Computed values

DFT-r2SCAN run on Zr2B2C (R-3m) finished: enthalpy of formation = -1.00 eV/atom
DFT-r2SCAN run on Al2Pd (I4/mmm) finished: enthalpy of formation = -0.59 eV/atom
DFT-r2SCAN run on Tl2Zr4C2N (P-3m1) finished: enthalpy of formation = -0.93 eV/atom
DFT-r2SCAN run on SnGe2O4 (P42/mbc) finished: enthalpy of formation = -1.44 eV/atom
DFT-r2SCAN run on Ba2Sr4Al3Sb3O18 (P-3m1) finished: enthalpy of formation = -2.75 eV/atom
DFT-r2SCAN run on Na2GeMoO6 (P-31c) finished: enthalpy of formation = -2.00 eV/atom
DFT-HSE06 run on ordered BeSe0.5S0.5 (Pmn2_1) finished: enthalpy of formation = -1.04 eV/atom
DFT-r2SCAN run on CsTiTaO5 (Pnma) finished: enthalpy of formation = -3.06 eV/atom
DFT-r2SCAN run on Nb7N9 (P3_121) finished: enthalpy of formation = -1.23 eV/atom
r2SCAN+U run on V4Al3NiO16 (P1) finished: enthalpy of formation = -2.51 eV/atom
DFT-r2SCAN run on antiperovskite GaNi3N finished: enthalpy of formation = -0.17 eV/atom
DFT-r2SCAN run on Cs2Br (P4_2/mnm) finished: enthalpy of formation = -1.29 eV/atom
DFT-r2SCAN run on Hf4Tl2N3 (P-3m1) finished: enthalpy of formation = -1.21 eV/atom
DFT-r2SCAN run on ZnCo8V12Si3 (R-3m) finished: enthalpy of formation = -0.20 eV/atom
DFT-r2SCAN run on EuZn7Ni8(CN)32 (P-42m) finished: enthalpy of formation = 0.15 eV/atom
DFT-r2SCAN run on MgK2Te2 (Ibam) finished: enthalpy of formation = -1.25 eV/atom
HSE06+D3 run on Cd4NO3F7 (Cm) finished: enthalpy of formation = -1.73 eV/atom
DFT-r2SCAN run on BaTlI3 (Cmcm) finished: enthalpy of formation = -1.52 eV/atom
DFT-r2SCAN run on Tl3Os4Zr3Hf3 (I4mm) finished: enthalpy of formation = -0.42 eV/atom
r2SCANh run on Na4RuIr3Ge4 (P-42m) finished: enthalpy of formation = -0.39 eV/atom
r2SCANh run on ordered Zr11Ta0.5Nb0.5O12N8 (Pm) finished: enthalpy of formation = -2.84 eV/atom
DFT-r2SCAN run on CeSr2O4 (Pbam) finished: enthalpy of formation = -3.33 eV/atom
DFT-r2SCAN run on Pd6Y7Ca2 (R3) finished: enthalpy of formation = -0.70 eV/atom
DFT-r2SCAN run on Rh2LiSi2 (P4/mbm) finished: enthalpy of formation = -0.79 eV/atom